DFT results

SnSSe [C2/m], 2D sheet, 1L | PBEsol+D3(BJ) (remark: doubtful) | average electron effective mass 0.31 m₀
AgSbBr4 [P2/m], 2D sheet, 3-layer slab | PBE+D3(BJ) | average electron effective mass 0.42 m₀
BaPbHf2O6 [I4mm] | LDA | average electron effective mass 0.40 m₀
Al6Ga2Te2Se3S3 [P3m1] | PBE+D3(BJ) | average electron effective mass 0.57 m₀
CaMgC4 [Cm] | GGA-PBE | average electron effective mass 0.52 m₀
SnGeSi6C8 [Cm] | GGA-PBE (remark: doubtful) | average electron effective mass 0.31 m₀
SnPb3O4 [I4mm] | r2SCAN+rVV10 | average electron effective mass 0.31 m₀
Hf2ZrSnO8 [Immm] | GGA-PBE | average electron effective mass 0.52 m₀
CaMg2P2O8 [R3m] | GGA-PBEsol | average electron effective mass 0.44 m₀
NaScSTe [R3m] | MS2 | average electron effective mass 0.66 m₀
ordered Sn0.5Si0.5O2 [C222_1] | r²SCAN | average electron effective mass 0.54 m₀
Pb4HfZrSn2O12 [Amm2] | r2SCAN+rVV10 (remark: doubtful) | average electron effective mass 0.44 m₀
PbZnSe2 [R3m] | MS2 | average electron effective mass 0.15 m₀
ordered ZnSe0.4Te0.6 [R3m] | PBEsol+U | average electron effective mass 0.11 m₀
Ag10P2S8ICl3 [Cm] | WC | average electron effective mass 0.21 m₀
Bi2Te3 [R-3m], sheet, 1 layer | PBE+D3(BJ) | average electron effective mass 0.09 m₀